First-principles data

The (11-20) surface of CaHfO3 (space group R-3) (8.3 Å film) was studied in LDA, where its ionization energy equals 6.44 eV.

La4PdSeSO (space group P-1) was studied in MACE-MPA-0 (machine-learned potential), where its formation energy equals -1.84 eV/atom.

an Au₂ScYGe₂(112̄0) slab (space group P3m1, #156) (film 8.7 angstroms in thickness) was studied in HSE06, where its E_vac − E_CBM equals 3.85 eV.

Within SOGGA, a Tl₂YNaCl₆(112̄0) slab (space group R3̄, #148) (film 15.0 angstroms in thickness) (remark: doubtful: it includes the strain energy of another functional's geometry) is found to have a surface energy σ of 0.25 J/m^2.